DFT results

| Compound | Case | Functional | Remark | Result |
|---|---|---|---|---|
| Mo(N(CH3)2)2 adsorbed on Si-terminated tetragonal MoSi2(112) precovered with 14.5 Si per nm² | 1.65 nm² surface supercell | rev-vdW-DF2 | the surface itself rearranges; the search may have missed a lower arrangement of the layer | net Bader charge of the adsorbate -0.94 e; Δφ on adsorption -0.93 eV; upper end of the adsorbate's harmonic vibrational spectrum 3025 cm⁻¹ |
| 2-atom copper cluster adsorbed on the hydrogen-passivated 4H-SiC(0001) surface (one H per outermost Si) | - | r2SCAN+rVV10 | this method missed its lab check; reactions weren't searched for, so a lower one may exist | relative energy of the surface-bond-cleaving geometry versus the lowest-lying intact geometry -1.25 eV |